Simulation summary

## Cs2Al2P2S (C2/m, #12)
SevenNet-l3i5 (machine-learned potential) results
shear modulus (Hill average): 13.16 GPa
Young's modulus (Hill average): 33.40 GPa
Poisson's ratio (Hill average): 0.269
longitudinal speed of sound in a polycrystal: 3.517 km/s
transverse speed of sound in a polycrystal: 1.976 km/s
elastic Debye temperature: 212.7 K

## NdZnAsO (P4/nmm), (100) surface, 4.0 Å film
GGA-PBEsol results
density of states within about 0.2 eV of the Fermi level: 1.000 states/eV per atom
spin polarisation near the Fermi level: 92.68 %